rhombohedral gallium telluride Ga7Te10 (space group R32), Al incorporated on the Te sublattice (site 1 of 5), 1 out of 20; AM05 (remark: doubtful: it includes the strain energy of another functional's geometry); ΔE_sub: 2.22 eV
L12 FePd3 (space group Pm-3m), Na substituting for Pd, 1 in 24; HSE; ΔE_sub: 1.08 eV
Ca2PdNi3As4 (space group P-4m2), In substituting for Pd, 1 in 4; DFT-LDA (remark: doubtful: it includes the strain energy of another functional's geometry); ΔE_sub: 1.37 eV
Ga3P2As (space group P63mc), In substituting for Ga (next to 1 As and 3 P), 1 in 24; r2SCAN+D3(BJ)-ATM; ΔE_sub: 0.41 eV